formula; space group; system; theory; remark; result; experimental value
Cd3S2Se; P3m1, No. 156; (11-20) surface, film thickness 6.4 Å; LDA; -; electron affinity 4.43 eV; -
Na2Ga2Se3; C2/m, No. 12; bromine on the selenium site (site 1 of 2), 1 out of 12; GGA-PBE; doubtful: the moment doesn't fit the electron count, so bands are partly filled on this k-mesh; "calculated widest gap near the Fermi level 0.881 eV; calculated gap between filled and empty levels 0.000 eV"; -
antipolar orthorhombic HfO2; -; (001) surface, film thickness 5.0 Å; vdW-DF-C09; -; electron affinity 4.13 eV; HfO2 (phase not stated): electron affinity 2.7 eV
YScInGaN4; P2/m, No. 10; -; WC; doubtful: it includes the strain energy of another functional's geometry; energy of mixing from YScIn2N4 and YScGa2N4 in the P2/m structure 53.27 meV/atom; -
BiSbSeTe2; -; neutral antimony vacancy in a sheet, 35-atom supercell; HSE; doubtful; electron affinity 5.66 eV; -
TaSn2S3Se3; -; neutral Sn vacancy (next to 2 S and 4 Se) in a sheet, 27-atom cell; GGA-PBE; -; density of states within about 0.4 eV of the Fermi level 0.211 states/eV per atom; -
K2Zn6O7; P42/mnm, No. 136; (110) surface, film thickness 7.7 Å; r²SCAN; -; electron affinity 3.21 eV; -
L21 Co2FeSi; -; (110) surface, film thickness 6.0 Å; GGA-PBE; -; magnetic moment 1.22 μB/atom; -